At the r²SCAN+rVV10 level, a Sb atom (in C4H12N2Sb; bonded to 2 N, and to Si of the surface) of the adsorbed product of the step Si-H* + Sb(NMe2)3 → Si-Sb(NMe2)2* + HNMe2 on Si(100)-(2×1) with the dangling bond of every dimer atom saturated by one H (adsorbate coverage of 0.85 per nm²) (remark: the product may have lower forms) shows a minimum bond distance r_min(Sb–N) of 2.04 angstrom, a d_max(Sb–N) of 2.05 angstrom, an adsorbate–substrate bond distance d(Sb–Si) of 2.61 angstrom and a vertical position with respect to the top non-H surface atom prior to adsorption of 2.1 angstrom.